First-principles data

Calculations on VCoSi (space group #216) (+1% isotropic strain within the (001) plane) with TPSS yield a computed band gap E$_g$ of 0.60 eV.

With PET-OMat-S (machine-learned potential), we obtain for Ag6InSi (space group P4/mmm) (+1.5% biaxial strain in the (001) plane, other dimensions held) a strain-induced change in total energy of 4.043 meV atom⁻¹ and an average in-plane stress (tensile positive) of 2.279 GPa.

Calculations on Li2TiSiO5 (space group P4/nmm) with DFT (PBEsol) yield a V/N of 10.1 A^3/atom.

Calculations on La$_2$Ag$_4$PbGa (space group #166) with DFT-LDA yield a lattice parameter a of 4.974 Å, a unit cell dimension c of 24.07 Å, a calculated density of 9.522 g cm⁻³ and an average nearest-neighbor distance of 2.900 Å.

With DFT (PBE), we obtain for BaPbTi$_2$O$_6$ (space group #25) (-1.5% isotropic strain within the (100) plane) a lattice parameter a of 3.941 Å, a lattice constant b of 7.668 Å, a unit cell dimension c of 4.538 Å, a calculated density of 6.494 g cm⁻³, an average nearest-neighbor distance of 2.022 Å and a d$_{min}$(Ti–first shell) of 1.762 Å.

With PET-OMAD-S (machine-learned potential), we obtain for Ge$_7$C (space group #31) a ΔH$_f$ of 0.30 eV/atom.

With DFT (PBEsol), we obtain for Y$_2$ScAlO$_6$ (space group #123) (remark: doubtful: it includes the strain energy of another functional's geometry) a ΔH$_f$ of -3.18 eV/atom.

With PBE0, we obtain for tetragonal spinel lithium zinc niobate a computed minimum direct energy gap of 6.547 eV.

Calculations on TiCo$_2$Al (space group #123) with DFT (PBE) yield a net magnetic moment μ of 0.26 μB/atom. In the lab, TiCo2Al (Fm-3m) shows a saturation moment per atom of 0.177 μB (at 4.2 or 5 K).

With DFT-LDA, we obtain for Ca3GeS (space group Pm-3m) a V/N of 27.4 A^3/atom.

With PBE+D3(BJ), we obtain for W$_3$SnSe$_5$Te$_3$ (space group #6) a V/N of 23.3 A^3/atom.

With DFT-LDA, we obtain for Sr$_3$Zr$_3$In$_2$C$_2$ (space group #115) a ΔH$_f$ of -0.15 eV/atom.

With DFT (r2SCAN), we obtain for Y$_3$Sc$_2$InP$_6$ (space group #156) a V/N of 21.2 A^3/atom.

Calculations on cubic perovskite calcium hafnium oxide (at 12 gigapascals) with HSE06@PBE yield a computed minimum direct energy gap of 5.939 eV.

With PET-MAD-S 1.6 (machine-learned potential), we obtain for ordered CoGe$_{0.25}$Si$_{0.75}$ (space group #146) (-3% isotropic strain within the (10-10) plane) a strain-induced change in total energy of 24.22 meV atom⁻¹ and an average in-plane stress (tensile positive) of -12.62 GPa.

With HSE06@PBE, we obtain for a sheet of WMoSe4 (-2.4% biaxial strain in its plane) (remark: doubtful: the step to a band edge, which was taken from another method's bands, may not hold here) an ionization energy of 5.25 eV.